DFT results

[HISS + one-dimensional multiphonon theory with HSE06 coupling] monoclinic HfO2 (P21/c), Lu on Hf's site next to a vacancy of O, on the O site with 3 Hf neighbours at a mean 2.08 Å, net spin 0 μB at charge +1 and 1 μB at charge 0, in a metastable form at charge 0 (remark: from an extrapolated curve; near or past the s-wave limit, so it only shows fast capture; such values missed their lab check badly, and real capture can be far faster): direct MPE electron capture cross section at 300 K (initial charge +1) = 1e-14 cm²
[PBEsol] α-cristobalite SiO2(101) with 4.9 single silanols per nm², band of the O-C stretch of CH3 bonded to O (mixed with the Si-O stretch of O bonded to C and Si; 3 modes per cell) at the reacting site after the step O-H* + Si(nPr)(OMe)3 → O-Si(OMe)3* + C3H8, 1.6 nm² cell (remark: the product may have lower forms): average length of the stretching bonds = 1.433 angstrom